| crystal | symmetry | case | theory | remark | result |
|---|---|---|---|---|---|
| amorphous HfO2 with 6.7 OH per 100 Å² of surface | - | reaction [C2H3O2]* + Hf(MeCp)2Me(OMe) → Me* + [C2H3O2]Hf(MeCp)2(OMe)* (Hf(MeCp)2Me(OMe) = methoxo(methyl)bis(methylcyclopentadienyl)hafnium) at a full inhibitor layer of acetic acid (bound by AcOH + OH* → C2H3O2* + H2O; 6.7 per nm²), less one molecule per cell,, 1.19 nm² periodic slab model | rev-vdW-DF2//r²SCAN+rVV10 | not checked against measurements; one patch of a glass that a learned potential made | ΔETS (vs. separated reactants) 1.15 eV; surface reaction barrier starting from the adsorbed state 1.84 eV; reaction energy before product desorption, relative to the separated reactants 0.69 eV |
| aqueous-phase conversion of [Cr(OH)(H2O)4]⁺ to [Cr(OH)2(H2O)2] with release of H2O and H⁺ | - | - | PBE0-D3(BJ)/SMD//B3LYP-D4 with 12 explicit outer waters | the same calculation in ωB97M-V/SMD missed its lab check; the method's mean absolute error on like measurements is 2.2 log units | pK_a at 25 °C 7.4 |
| the aqueous oxidation of the Si-Si bond of SiH2-SiH2 in the ring SiH2(SiH2)5 (a cluster model of amorphous silicon) by HO2⁻ | - | 3 further explicit waters, etchant at 1 mol/L, multistep oxidation | r²SCAN-D4/SMD//B3LYP-D4 | this method missed its lab check | G_rel of the reactant complex (RC) at 25 °C, with the infinitely separated reactants set to zero 27.1 kJ/mol; activation free energy from the separated reactants to the first transition state (Si–O bond formation) at 25 °C 34.0 kJ/mol; Gibbs free energy of the intermediate (adduct) relative to the separated reactants at 25 °C 14.0 kJ/mol; ΔG‡ of TS2 for Si–O formation with Si–Si cleavage, O–O cleavage and H transfer at 25 °C, measured from the separated reactants 20.4 kJ/mol; relative Gibbs energy of the post-reaction complex (25 °C, separated reactants as zero) -474.1 kJ/mol |
| cubic Ni3Al | Pm-3m, #221 | F bound to the Ni vacancy | RPBE on rescaled r²SCAN geometries | not checked against measurements; run without spin, though r2SCAN would give the crystal moments | log10 of the vacancy concentration per host atom required to trap 50% of the F at 100 °C -33.1; log10 of the vacancy concentration per host atom required to trap 50% of the F at 400 °C -19.0; log10 of the vacancy concentration per host atom required to trap 50% of the F at 800 °C -12.5 |
| wurtzite AlN | P63mc | Zr on Al's site next to a vacancy of N, in its lowest form at each charge | HSE06 | not checked against measurements | lowest principal value of the force dipole tensor at defect charge q = -1, Fermi level at the top of the valence band (positive when it dilates the crystal) 2.3 eV; middle of the three eigenvalues of the elastic dipole P, charge state q = -1, Fermi level pinned at the VBM, P > 0 for expansion 12.0 eV; largest elastic dipole eigenvalue at charge -1, Fermi energy at the valence-band maximum (positive if the lattice expands) 16.3 eV |
| trimethylchlorosilane adsorbed on clean GaN(10-10) | - | non-dissociative adsorption, θ = 1.01 nm⁻² | r²SCAN+rVV10 | at best metastable, as a reacted form is lower in r2SCAN+rVV10 | slab deformation energy 0.07 eV; deformation energy of the adsorbate 0.07 eV; adsorbate-slab interaction energy, excluding deformation energies -1.05 eV; non-local dispersion part of the adsorption energy -0.36 eV |
| gaseous SbCl5⁻ | - | doublet, anion of: antimony pentachloride | ωB97X-D3(BJ) | - | minimum Sb–Cl distance between central atom and ligand 2.324 Å; largest Sb–Cl separation between centre and ligand 2.450 Å; smallest Cl–Sb–Cl bond angle 89 °; maximum Cl–Sb–Cl valence angle 171 ° |
| clean C54 TiSi2(001) surface | - | Si atom (bonded to 2 N and 2 C) of intact adsorbed SiMe2(NMe2)2, adsorbed at an areal density of 0.64/nm² | RPBE ΔSCF on r²SCAN+rVV10 geometries | its lab check passed, but had no case like this; the thin slab distorts; the surface is metastable, as it has a lower form; the hole is probably overscreened in this small cell | silicon 2p3/2 electron binding energy below the Fermi level after calibration against a single experimental peak 102.10 eV; Si 2p3/2 binding energy shift relative to the substrate peak 3.02 eV |
| SiH2I_ad → SiHI_ad + H_ad on δ-Ni2Si (100) (Ni-terminated, axes b < a < c) | - | - | r²SCAN+rVV10//rev-vdW-DF2 | not checked against measurements; a pose with a barely broken bond is lower | reaction energy E_rxn, non-interacting separate adsorbates 0.28 eV |
| L12 Al3Sc | - | - | r²SCAN + SOC | not checked against measurements | product of bulk resistivity and electron mean free path, ρ₀λ, for constant mean free path 13.2 ×10⁻¹⁶ Ω m² |
| Lu/Nb co-substituted Pca2₁ HfO2 (Lu on 12.5% of cation sites, Nb on 12.5% of cation sites) | - | mechanically free, single SQS configuration Hf24Lu4Nb4O64, uniform polarization flip, spacer layers turn polar and polar layers turn into spacers | r2SCAN | not checked against measurements; another path to the same state is lower | polarization switching barrier 47.2 meV per formula unit |
| Y-substituted wurtzite AlN (8.33% cation-site substitution) | - | (0001) film, -3% biaxial strain, one Al44Y4N48 SQS, single-domain | r2SCAN | the same calculation in r2SCAN+rVV10 missed its lab check | effective piezoelectric coefficient d33,f of a clamped film along the film normal 2.74 pm/V |
| HCOOH* dissociation to CHOH* and O* on the Ru(0001) surface with 1.9 preadsorbed EtCp ligands per nm² | - | periodic surface cell of 1.59 square nanometres | r²SCAN+rVV10//rev-vdW-DF2 | the same calculation in rev-vdW-DF2 missed its lab check on clean surfaces' barriers; any barrier to entering the layer is left out | TS energy vs. gas-phase reactant -0.21 eV |
| β-Si3N4(0001) with 6.0 Si-H and 6.0 NH per nm² | - | band of the N-H stretch of NH bonded to two Si (9 modes per cell), slab model with a cell area of 1.5 nm² | r²SCAN+rVV10 | such values missed their lab check in r2SCAN+rVV10 | intensity-weighted average harmonic wavenumber 3536 cm⁻¹; fundamental frequency in the Morse oscillator model 3378 cm⁻¹; vibrational wavenumber in the harmonic approximation with hydrogen exchanged for deuterium 2584 cm⁻¹ |
| aqueous-phase scission of the germanium–silicon bond in GeH(SiH3)(OH)-SiH3 (a molecular model for SiGe) by HF | - | with 3 extra explicit water molecules and 1 M etchant, via an associative route | LC-ωPBE-D3(BJ)/SMD//B3LYP-D4 | this method missed its lab check; ωB97M-V's barriers for Ge and SiGe are far above those from measured etch rates | ΔG‡(25 °C, largest rise from reactants or any earlier minimum) 167.8 kJ/mol; log10 of the Eyring rate constant per bond (s⁻¹) at 25 °C and 1 M etchant -16.6 |
| a-In-Ga-O (cation ratio In:Ga = 1:5) | - | O atom (bonded to 1 In and 2 Ga; 3.51 Å from the defect) at an O vacancy (charge +2; the missing O was bonded to 3 Ga; nearest metals Ga at 1.7 Å, Ga at 2.1 Å, Ga at 2.2 Å, Ga at 2.4 Å and Ga at 3.2 Å) | HSE06 on r²SCAN geometries | such values missed their lab check; a learned potential made the glass | ¹⁷O quadrupolar coupling constant C_Q 5.77 MHz |